Calculated properties

When an O atom (bonded to 3 In and 1 Ga; 3.21 Å from the defect) at an O vacancy holding one H (charge -1; as H on metal; the missing O was bonded to 3 In and 1 Ga; nearest metals Ga at 1.9 Å, In at 2.6 Å, In at 2.7 Å, In at 3.1 Å and Ga at 3.2 Å) in amorphous InGaZnO4 of low density (5.53 g/cm³) is calculated with DFT (r2SCAN) (remark: such values missed their lab check; a learned potential made the glass; metals trap two of the electrons, and in HSE06 such forms are almost never as stable as charge +1; includes a lasting rearrangement of the glass; the sign means little, as η is near 1), the ¹⁷O QCC (C_Q) is 1.86 MHz and the asymmetry parameter of the nuclear quadrupole interaction is 0.91.